First-principles data

Within rev-vdW-DF2, the reaction TiBr4(g) + 3 SiH3CH3(g) → TiSi(s) + 2 SiBr2(g) + 3 H2(g) + 3 CH4(g) (remark: this method missed its lab check, putting depositions too far uphill) is found to have a reaction energy (electronic) of 1.96 eV, a ΔG at 200 °C with each gas at 1 bar of -0.30 eV, a ΔG at 300 °C with each gas at 1 bar of -0.76 eV and a ΔG at 400 °C with each gas at 1 bar of -1.22 eV. Within r2SCAN+rVV10//rev-vdW-DF2, the reaction Zr(CH3O)(MeCp)2(CH3)(g) + 4 SiH3Cl(g) → ZrSi2(s) + MeCpH(g) + cyclo[C(CH2)CHCHCHCH](g) + 2 SiCl2(g) + 1/2 C2H4(g) + HCHO(g) + 7 H2(g) (MeCpH: 1-methylcyclopentadiene) (remark: this method missed its lab check, putting depositions too far uphill) is found to have a reaction energy (electronic) of 8.29 eV, a ΔG at 200 °C with each gas at 1 bar of 3.00 eV, a ΔG at 300 °C with each gas at 1 bar of 2.05 eV and a ΔG at 400 °C with each gas at 1 bar of 1.09 eV. the reaction Co(acac)2(g) + CH3OH(g) → Co(s) + 4 C2H4(g) + 2 CO2(g) + HCHO(g) (acac: acetylacetonate) was studied in r2SCAN+rVV10//rev-vdW-DF2 (remark: this method missed its lab check, putting depositions too far uphill), where its reaction energy (electronic) equals 4.07 eV, its ΔG at 200 °C with each gas at 1 bar equals -0.04 eV, its ΔG at 300 °C with each gas at 1 bar equals -0.81 eV and its ΔG at 400 °C with each gas at 1 bar equals -1.56 eV. the reaction 10/3 Al(CH3CH(CH2)CH3)3(g) + RuCl4(g) → RuAl2(s) + 4/3 AlCl3(g) + 10 CH3C(CH2)CH3(g) + 5 H2(g) was studied in rev-vdW-DF2 (remark: this method missed its lab check, putting depositions too far uphill), where its reaction energy (electronic) equals -1.06 eV, its ΔG at 200 °C with each gas at 1 bar equals -10.76 eV, its ΔG at 300 °C with each gas at 1 bar equals -12.48 eV and its ΔG at 400 °C with each gas at 1 bar equals -14.20 eV. Within RPBE//rev-vdW-DF2, the reaction Co(iPr-amd)2(g) + 4 SiH3Cl(g) → CoSi2(s) + 2 CH3CH(CH3)NCCH2(g) + 2 SiCl2(g) + 2 CH3CN(g) + C2H4(g) + 9 H2(g) (iPr-amd: N,N'-diisopropylacetamidinate) (remark: this method missed its lab check, putting depositions too far uphill) is found to have a reaction energy (electronic) of 5.83 eV, a ΔG at 200 °C with each gas at 1 bar of -2.96 eV, a ΔG at 300 °C with each gas at 1 bar of -4.52 eV and a ΔG at 400 °C with each gas at 1 bar of -6.08 eV. Within optB88-vdW//rev-vdW-DF2, the conversion of 4 TiF4 and 6 SiH2I2 gas molecules into one formula unit of solid TiSi2 plus 3 TiI4, 4 SiF4 and 6 H2 in the gas phase (remark: this method missed its lab check, putting depositions too far uphill) is found to have a reaction energy (electronic) of -5.23 eV, a ΔG at 200 °C with each gas at 1 bar of -5.87 eV, a ΔG at 300 °C with each gas at 1 bar of -5.98 eV and a ΔG at 400 °C with each gas at 1 bar of -6.12 eV. Within optB88-vdW//rev-vdW-DF2, the reaction Ru(hfac)2(CO)2(g) + 18 H2O(g) → Ru(s) + 12 CO2(g) + 13 H2(g) + 12 HF(g) (hfac: hexafluoroacetylacetonate) (remark: this method missed its lab check, putting depositions too far uphill) is found to have a reaction energy (electronic) of 0.28 eV, a ΔG at 200 °C with each gas at 1 bar of -13.59 eV, a ΔG at 300 °C with each gas at 1 bar of -15.88 eV and a ΔG at 400 °C with each gas at 1 bar of -18.22 eV. Within optB88-vdW//rev-vdW-DF2, the reaction Ir(hfac)(CO)2(g) + 1/2 SiH(CH3)3(g) → Ir(s) + 1/2 Si(CH3)3(OC(CF3)(CHC(CF3)(O)))(g) + 1/2 Hhfac(g) + 2 CO(g) (Hhfac: hexafluoroacetylacetone (enol), hfac: hexafluoroacetylacetonate) (remark: this method missed its lab check, putting depositions too far uphill) is found to have a reaction energy (electronic) of 0.87 eV, a ΔG at 200 °C with each gas at 1 bar of -0.32 eV, a ΔG at 300 °C with each gas at 1 bar of -0.55 eV and a ΔG at 400 °C with each gas at 1 bar of -0.78 eV. Within RPBE//rev-vdW-DF2, the reaction NiCl2(g) + 3 SiH2I2(g) → NiSi(s) + 1/2 SiCl4(g) + 3/2 SiI4(g) + 3 H2(g) (remark: this method missed its lab check, putting depositions too far uphill) is found to have a reaction energy (electronic) of -3.08 eV, a ΔG at 200 °C with each gas at 1 bar of -3.07 eV, a ΔG at 300 °C with each gas at 1 bar of -3.05 eV and a ΔG at 400 °C with each gas at 1 bar of -3.04 eV. the reaction 2 MoCl5(g) + 10/3 (CH3)2NNH2(g) → Mo2N(s) + 10/3 CH3NCH2(g) + 7/6 N2(g) + 10 HCl(g) was studied in RPBE//rev-vdW-DF2 (remark: this method missed its lab check, putting depositions too far uphill), where its reaction energy (electronic) equals 1.24 eV, its ΔG at 200 °C with each gas at 1 bar equals -6.19 eV, its ΔG at 300 °C with each gas at 1 bar equals -7.46 eV and its ΔG at 400 °C with each gas at 1 bar equals -8.74 eV. Within r2SCAN+rVV10//rev-vdW-DF2, the reaction 5/3 Ni2Al3(s) + NiCl2(g) → 13/3 NiAl(s) + 1/3 [AlCl3]2(g) (remark: this method missed its lab check, putting depositions too far uphill) is found to have a reaction energy (electronic) of -4.18 eV, a ΔG at 200 °C with each gas at 1 bar of -3.67 eV, a ΔG at 300 °C with each gas at 1 bar of -3.56 eV and a ΔG at 400 °C with each gas at 1 bar of -3.46 eV. Within rev-vdW-DF2, the reaction 1/2 [ScCl3]2(g) + 5/4 Si2H6(g) → ScSi(s) + 3/2 SiCl2(g) + 15/4 H2(g) (remark: this method missed its lab check, putting depositions too far uphill) is found to have a reaction energy (electronic) of 2.95 eV, a ΔG at 200 °C with each gas at 1 bar of 0.86 eV, a ΔG at 300 °C with each gas at 1 bar of 0.47 eV and a ΔG at 400 °C with each gas at 1 bar of 0.08 eV. Within RPBE//rev-vdW-DF2, the reaction Cu(hfac)(cod)(g) + 1/2 [AlCl3]2(g) + 10 H2(g) → CuAl(s) + cod(g) + CH3CCH(g) + C2H4(g) + 3 HCl(g) + 2 H2O(g) + 6 HF(g) (cod: 1,5-cyclooctadiene, hfac: hexafluoroacetylacetonate) (remark: this method missed its lab check, putting depositions too far uphill) is found to have a reaction energy (electronic) of -1.28 eV, a ΔG at 200 °C with each gas at 1 bar of -3.17 eV, a ΔG at 300 °C with each gas at 1 bar of -3.78 eV and a ΔG at 400 °C with each gas at 1 bar of -4.36 eV. the reaction Mo(C6H6)2(g) + 2 SiH2I2(g) → MoSi2(s) + 6 C2H2(g) + 2 H2(g) + 4 I(g) was studied in r2SCAN+rVV10//rev-vdW-DF2 (remark: this method missed its lab check, putting depositions too far uphill), where its reaction energy (electronic) equals 18.80 eV, its ΔG at 200 °C with each gas at 1 bar equals 12.20 eV, its ΔG at 300 °C with each gas at 1 bar equals 10.94 eV and its ΔG at 400 °C with each gas at 1 bar equals 9.67 eV. NiCl2(gas) + SiH4(gas) → Ni(solid) + SiCl2(gas) + 2 H2(gas) was studied in rev-vdW-DF2 (remark: this method missed its lab check, putting depositions too far uphill), where its reaction energy (electronic) equals -1.63 eV, its ΔG at 200 °C with each gas at 1 bar equals -2.17 eV, its ΔG at 300 °C with each gas at 1 bar equals -2.26 eV and its ΔG at 400 °C with each gas at 1 bar equals -2.36 eV. Within rev-vdW-DF2, the reaction 5/2 W(s) + CH3CH2I(g) → 1/2 WI2(s) + 2 WC(s) + 5/2 H2(g) (remark: not checked against measurements) is found to have a reaction energy (electronic) of -0.76 eV, a ΔG at 200 °C with each gas at 1 bar of -1.79 eV, a ΔG at 300 °C with each gas at 1 bar of -1.91 eV and a ΔG at 400 °C with each gas at 1 bar of -2.02 eV. the reaction Ni(acac)2(g) → Ni(s) + 9/2 C(s) + 2 CO2(g) + 7/2 CH4(g) (acac: acetylacetonate) was studied in rev-vdW-DF2 (remark: this method missed its lab check, putting depositions too far uphill), where its reaction energy (electronic) equals -2.75 eV, its ΔG at 200 °C with each gas at 1 bar equals -5.83 eV, its ΔG at 300 °C with each gas at 1 bar equals -6.41 eV and its ΔG at 400 °C with each gas at 1 bar equals -6.97 eV. Within optB88-vdW//rev-vdW-DF2, the reaction 1/3 AlH3(N(CH3)3)(g) + 1/4 [CuCl]4(g) → Cu(s) + 1/3 AlCl3(g) + 1/3 N(CH3)3(g) + 1/2 H2(g) (remark: this method missed its lab check, putting depositions too far uphill) is found to have a reaction energy (electronic) of -1.09 eV, a ΔG at 200 °C with each gas at 1 bar of -1.39 eV, a ΔG at 300 °C with each gas at 1 bar of -1.45 eV and a ΔG at 400 °C with each gas at 1 bar of -1.51 eV. the reaction W((CH3)3CN)2(N(CH3)2)2(g) + 24 N2O(g) → W(s) + 12 CO2(g) + 15 H2(g) + 26 N2(g) was studied in rev-vdW-DF2 (remark: this method missed its lab check, putting depositions too far uphill), where its reaction energy (electronic) equals -47.78 eV, its ΔG at 200 °C with each gas at 1 bar equals -69.93 eV, its ΔG at 300 °C with each gas at 1 bar equals -73.69 eV and its ΔG at 400 °C with each gas at 1 bar equals -77.54 eV. Within r2SCAN+rVV10//rev-vdW-DF2, the reaction Ni(CH2CHCH2)2(g) + 2 SiH3N(CH3)2(g) → NiSi2(s) + CH3CHCH2(g) + 2 HN(CH3)2(g) + CH2CCH2(g) + 2 H2(g) (remark: this method missed its lab check, putting depositions too far uphill) is found to have a reaction energy (electronic) of -0.62 eV, a ΔG at 200 °C with each gas at 1 bar of -2.48 eV, a ΔG at 300 °C with each gas at 1 bar of -2.86 eV and a ΔG at 400 °C with each gas at 1 bar of -3.25 eV. the reaction 8/3 Ti(CH3)Cl3(g) + 8/3 [Al(CH3)2Cl]2(g) → TiAl2(s) + 5/3 TiCl4(g) + 10/3 Al(CH3)Cl2(g) + 10 CH3(g) was studied in r2SCAN+rVV10//rev-vdW-DF2 (remark: this method missed its lab check, putting depositions too far uphill), where its reaction energy (electronic) equals 19.49 eV, its ΔG at 200 °C with each gas at 1 bar equals 11.88 eV, its ΔG at 300 °C with each gas at 1 bar equals 10.51 eV and its ΔG at 400 °C with each gas at 1 bar equals 9.16 eV. Within optB88-vdW//rev-vdW-DF2, the reaction Rh(C2H4)2(acac)(g) + 13/2 H2(g) → Rh(s) + 2 CO(g) + 7 CH4(g) (acac: acetylacetonate) (remark: this method missed its lab check, putting depositions too far uphill) is found to have a reaction energy (electronic) of -4.58 eV, a ΔG at 200 °C with each gas at 1 bar of -5.44 eV, a ΔG at 300 °C with each gas at 1 bar of -5.75 eV and a ΔG at 400 °C with each gas at 1 bar of -6.04 eV. the reaction 19/13 ZrAl3(s) + ZrCpCl3(g) → 11/13 Al4C3(s) + AlCl3(s) + 32/13 ZrC(s) + 5/2 H2(g) was studied in optB88-vdW//rev-vdW-DF2 (remark: this method missed its lab check, putting depositions too far uphill), where its reaction energy (electronic) equals -3.34 eV, its ΔG at 200 °C with each gas at 1 bar equals -4.19 eV, its ΔG at 300 °C with each gas at 1 bar equals -4.23 eV and its ΔG at 400 °C with each gas at 1 bar equals -4.29 eV. Within r2SCAN+rVV10//rev-vdW-DF2, the reaction Ti(N(CH3)2)2Cl2(g) → 1/2 TiN(s) + C(s) + 1/2 TiCl4(g) + 3/4 N2(g) + 3 CH4(g) (remark: this method missed its lab check, putting depositions too far uphill) is found to have a reaction energy (electronic) of -1.72 eV, a ΔG at 200 °C with each gas at 1 bar of -3.92 eV, a ΔG at 300 °C with each gas at 1 bar of -4.32 eV and a ΔG at 400 °C with each gas at 1 bar of -4.71 eV.